Task: estimate the PET-OMat-S (machine-learned potential) result for CoSn8 in P-62m.
Answer: mean atomic volume 26 A^3/atom

Q: What does BEEF-vdW give for the (001) surface of PdAg2 in Pnma (18.1 Å film) (remark: doubtful: it includes the strain energy of another functional's geometry)?
A: The specific surface energy is 0.9 J/m².